HfO2 (space group Pca21), Y on Hf's site, charge +1, spin 1, about C1 symmetry, nucleus: Hf with 7 O at 2.05 to 2.21 Å, 4.2 Å from the atom with the most spin | r²SCAN on HSE06 geometries (remark: a lower, rearranged state exists; the defect's images may have set the spin's place; the electron may be partly the host's own; the isotropic part lacks core polarization) | A_iso(¹⁷⁷Hf): -10.5 MHz | ¹⁷⁷Hf anisotropic hyperfine parameter b (A∥ = a + 2b): 0.31 MHz
HZO (space group Pc), Sr substitutional on Hf, polar orthorhombic phase, Hf and Zr in alternate (001) planes, charge -1, spin 1/2, about C1 symmetry, nucleus: Hf with 7 O at 2.04 to 2.25 Å, 3.15 Å from the atom with the most spin | r²SCAN on HSE06 geometries (remark: this charge is never the stable one; the isotropic part lacks core polarization) | A_iso(¹⁷⁷Hf): -6.63 MHz | ¹⁷⁷Hf anisotropic hyperfine parameter b (A∥ = a + 2b): -0.29 MHz
hafnium silicate (space group I4_1/amd), Fe substitutional on Hf, charge -1, spin 5/2, about D2d symmetry, nucleus: Hf with 8 O at 2.06 to 2.28 Å, 3.56 Å from the atom with the most spin, mean of 4 alike | PBEsol on HSE06 geometries (remark: hardly checked against measurements for such a metal; the isotropic part lacks core polarization) | A_iso(¹⁷⁷Hf): -0.81 MHz | ¹⁷⁷Hf anisotropic hyperfine parameter b (A∥ = a + 2b): 0.10 MHz
α-quartz silica (space group P3_221), Al substitutional on Si adjacent to a Hf substitutional on Si, charge 0, spin 1/2, about C1 symmetry, nucleus: Hf with 4 O at 1.90 to 2.01 Å, part of the defect, 2.01 Å from the atom with the most spin | DD-PBE0 on HSE06 geometries (remark: HSE06, which gave the structure, may spread the hole too far; the isotropic part lacks core polarization) | A_iso(¹⁷⁷Hf): -23.9 MHz | ¹⁷⁷Hf anisotropic hyperfine parameter b (A∥ = a + 2b): 5.41 MHz
α-alumina (space group R-3c), Hf substitutional on Al adjacent to an O vacancy defect, charge 0, spin 1/2, about C1 symmetry, nucleus: Hf with 5 O at 2.02 to 2.34 Å, part of the defect and with the most spin | DD-PBE0 on HSE06 geometries (remark: hardly checked against measurements for such a metal; the orbital term is left out, and may be large; the isotropic part lacks core polarization) | A_iso(¹⁷⁷Hf): 5.22 MHz | ¹⁷⁷Hf anisotropic hyperfine parameter b (A∥ = a + 2b): -19.1 MHz